First-principles data

intermetallic CrFeIrPt (space group Pmm2) (superlattice period 1 + 1) was studied in r2SCAN (remark: not the ground state), where its magnetic moment equals 1.70 μB/atom.